Calculated properties

Crystal  Space group  Theory  Volume [Å³/atom]
RhCuAg3  Cm  r2SCAN  15.4